| Formula | Space group | Case | Theory | Remark | Result |
|---|---|---|---|---|---|
| hydroxylated β-Ga2O3(010), with 5.8 terminal OH and 5.8 bridging OH per nm² | - | C atom (in C9H24HfN3; bonded to 3 H and N; one of 3 alike) of the adsorbed product of the step O-H* + Hf(NEtMe)4 → O-Hf(NEtMe)3* + HNEtMe, coverage 0.73 per nm² | HSE06 ΔSCF on r²SCAN+rVV10 geometries | its lab check passed, but had no case like this; the product may have lower forms | core-level C 1s binding energy (from the vacuum level of the adsorbate-free surface, calibrated to one measured line) 289.79 eV |
| reaction Ru(CH3)Cp(CO)2(g) + 5 NH3(g) → Ru(s) + 5 HCN(g) + 2 CO(g) + 7 H2(g) + CH4(g) | - | - | ωB97M-V with measured sublimation enthalpies | this method missed its lab check | reaction enthalpy at 298 K 8.42 eV |
| monoclinic ZrO2 | P21/c | Mg on Zr's site | DD-RSH-CAM | this charge state isn't settled | distance from the Mg atom to its nearest neighbour, O (charge -2) 2.05 Å; displacement of the Mg atom from the lattice site (charge -2) 0.09 Å |
| monoclinic (P21/c) ZrO2 with Ce on 12.5% of the cation sites | - | clamped to the polar phase's (001) plane at -2% biaxial strain, in its own lowest orientation, one quasi-random Zr28Ce4O64 cell | PBEsol | not checked against measurements; the monoclinic phase is strongly distorted | mean static permittivity (at fixed strain) 22.3; static permittivity normal to the film (at fixed strain, with its long axis along the film's normal and its twofold axis in the film's plane) 20.5; mean optical permittivity 5.59; lowest principal static permittivity (at fixed strain) 20.3; middle principal static permittivity (at fixed strain) 21.0; highest principal static permittivity (at fixed strain) 25.7 |
| α-cristobalite SiO2(101) with 4.9 single silanols per nm² | - | Si atom (in C2H6Si; bonded to 2 C, and to O of the surface) of the adsorbed product of the step O-SiMe2(NMe2)* + H → O-SiMe2* + HNMe2 (earlier: SiMe2(NMe2)2 binds at O-H and loses NMe2 as HNMe2), coverage 0.61 per nm² | PBEsol ΔSCF on r²SCAN+rVV10 geometries | not checked against measurements; the product may have lower forms | core-level Si 2p3/2 binding-energy shift (relative to Si bonded to 2 N and 2 C in gaseous SiMe2(NMe2)2) 1.05 eV |
| a free-standing (001) film of 6 cation layers cut from monoclinic (P21/c) HfO2 | - | 2×1 cell, bare | HSE06 on r²SCAN+rVV10 geometries | not checked against measurements; the k-mesh can miss a band edge | electron affinity (from the bulk band edge, mean of both faces) 2.84 eV |
| amorphous InGaZnO4 (cooled at 3 K/ps) | - | O atom (bonded to 1 In, 1 Ga and 2 Zn; 3.71 Å from the defect) at interstitial H (charge -1; as H on metal; nearest metals Zn at 1.7 Å, In at 2.0 Å, Ga at 2.4 Å, Zn at 3.0 Å and Ga at 3.1 Å) | LAK on r²SCAN geometries | such values missed their lab check; a learned potential made the glass; usually not the lowest form at this charge | quadrupole coupling C_Q of ¹⁷O -3.83 MHz |
| zinc-blende GaSb | F-43m | Ge on Ga's site, charge +1 | r²SCAN | - | on-site force constant of Ge (in any direction) 9.1 eV/Å² |
| conversion of Sc(cyclo[C(CH2)CHCHCHCH])* to Sc* and cyclo[C(CH2)CHCHCHCH]* on Al3Sc(111) with both Al and Sc in the terminating layer | - | - | harmonic transition-state theory on r²SCAN+rVV10//rev-vdW-DF2 | the same calculation in rev-vdW-DF2 missed its lab check on barriers; a much lower path may exist; DFT didn't follow the whole path | log10 of the forward rate constant in s⁻¹ (200 °C) -11.5; log10 of the forward rate constant in s⁻¹ (300 °C) -7.2; log10 of the forward rate constant in s⁻¹ (400 °C) -4.2; log10 of the backward rate constant in s⁻¹ (300 °C, per site at unit coverages) 4.9 |
| a-In–Ga–Zn–O with cation ratio In:Ga:Zn = 2:3:1 | - | Zn atom (bonded to 4 O; 3.46 Å from the defect) at an O vacancy holding two H (charge +2; as one H on metal and a hydroxyl; the missing O was bonded to 1 In and 2 Ga; nearest metals Ga at 2.0 Å, In at 2.0 Å, Ga at 2.5 Å, Zn at 3.5 Å and Ga at 3.5 Å) | LAK on r²SCAN geometries | such values missed their lab check; a learned potential made the glass | quadrupole coupling C_Q of ⁶⁷Zn 24.6 MHz |
| Ge-substituted Hf0.5Zr0.5O2 with the tetragonal P42/nmc structure and an Ge cation fraction of 6.25% | - | clamped to the polar phase's (111) plane at +2% biaxial strain, in its own lowest orientation, one quasi-random Hf15Zr15Ge2O64 cell | HSE06 on r²SCAN+rVV10 geometries | not checked against measurements; the tetragonal cell is distorted, and is tetragonal only on average | calculated band gap (counting any defect levels) 5.9 eV |
| the gas-phase dissociative electron attachment e⁻ + Si(CF3)Cl3 → SiCl3 + CF3⁻ | - | - | ωB97M-V//ωB97X-D3(BJ) | not checked against measurements | thermochemical threshold energy at 0 K 1.88 eV |
| gaseous MoCl5(NH3) | - | - | ωB97M-V//PBE0-D3(BJ) | - | ground-state spin multiplicity 2 |
| F⁻ + GeF(NH2)2⁺ ion-pair channel of gas-phase GeF2(NH2)2 under electron impact | - | - | CCSD(T)//ωB97X-D3(BJ) | not checked against measurements | thermochemical threshold energy at 0 K 9.40 eV |
| a-In–Ga–Zn–O with cation ratio In:Ga:Zn = 1:3:2 | - | O atom (bonded to 3 Ga; 3.72 Å from the defect) at an O vacancy holding two H (charge +2; as one H on metal and a hydroxyl; the missing O was bonded to 2 Ga and 1 Zn; nearest metals Ga at 1.7 Å, Zn at 1.9 Å, Ga at 2.5 Å, Ga at 3.1 Å and In at 3.5 Å) | LAK on r²SCAN geometries | such values missed their lab check; a learned potential made the glass | quadrupole coupling C_Q of ¹⁷O 6.12 MHz |
| Mg_Si in NiSi2(111) (Si termination, depth 1.4 Å) | - | - | RPBE on rescaled rev-vdW-DF2 geometries | the same calculation in rev-vdW-DF2 missed its lab check on pure metals | substitution energy (Mg taken from solid Mg, Si returned to solid Si) 0.36 eV; segregation energy (from the like site 4.6 Å deep, negative if this site is favored) 0.61 eV |
| Ga-N bond-breaking step in wet etching of GaN (modeled by the Ga(OH)2(H2O)-NHGa(OH)2(H2O) cluster) by liquid water | - | 3 further explicit waters, in pure water, hydrolysis | ωB97M-V/SMD//B3LYP-D4 | this method missed its lab check; the metal has fewer neighbors than in many solids, so may react far more easily than its film; the metal may hold too few waters; ωB97M-V's barriers on metals are below measured ones; forms with a further bridge, which can be much lower, were left out | Gibbs energy barrier at 25 °C (largest rise from the reactants or any minimum reached first) 60.5 kJ/mol; log10 of the Eyring rate per bond in s⁻¹ (25 °C, in pure water) 2.2 |
| the aqueous equilibrium [Zn(OH)3(H2O)]⁻ ⇌ [Zn(OH)4]²⁻ + H⁺ | - | - | PBE0-D3(BJ)/SMD//B3LYP-D4 with no outer waters and a literature proton hydration energy | the same calculation in ωB97M-V/SMD missed its lab check; the method's mean absolute error on like measurements is 4.1 log units | pKa at 25 °C 18.1 |
| Si(111), each top Si atom capped by one H, after adsorption of 6.9 H nm⁻² | - | 1.15 nm² cell | r²SCAN+rVV10 | a rebuilt layer, which a real surface needn't reach | mean Bader charge before the modification (lifted surface Si bonded to 2 H of the added atoms) -0.01 e; mean Bader charge after the modification (lifted surface Si bonded to 2 H of the added atoms) 2.09 e |
| gaseous CuCl(OH2)⁺ | - | doublet, cation of: aquachlorocopper | ωB97X-D3(BJ) | - | Cu-Cl distance 2.040 Å; Cu-O distance 1.919 Å; Cl-Cu-O angle 180 degrees |
| amorphous In-Zn-O with In:Zn = 1:5 | - | Zn atom (neighbours O at 1.87, 1.92 and 2.00 Å; nearest metal In at 2.81 Å; 2.88 Å from the defect) at an O vacancy holding one H (charge 0; as H on metal; the missing O was bonded to 2 In and 1 Zn; nearest metals In at 2.3 Å, Zn at 2.5 Å, Zn at 2.6 Å, In at 2.7 Å and In at 2.8 Å) | HSE06 on r²SCAN geometries | not checked against measurements; a learned potential made the glass; the structure isn't a minimum in HSE06; the isotropic part lacks core polarization; this form is never the stable one in HSE06 | isotropic ⁶⁷Zn hyperfine coupling 139 MHz; principal ⁶⁷Zn hyperfine value (smallest in size) 126 MHz; principal ⁶⁷Zn hyperfine value (middle in size) 131 MHz; principal ⁶⁷Zn hyperfine value (largest in size) 160 MHz |
| V_O in a-In-Zn-O (In:Zn = 2:1) | - | 168-atom sample no. 1, Fermi level at the conduction band minimum, against ½O2 | HISS | a learned potential made the glass; not checked against measurements | lowest formation energy plus long-range migration barrier (charge +2) 3.15 eV |
| added Pb atom in a-InGaZnO4 | - | Fermi level at mid-gap | HSE06 on r²SCAN geometries | not checked against measurements; a learned potential made the glass | most stable charge state 2 e |
| rutile TiO2 | - | (001) film strained 50% of the way to the lattice of RuO2, space group P42/mnm | G0W0@PBEsol on r²SCAN+rVV10 geometries | not checked against measurements | calculated band gap 3.6 eV |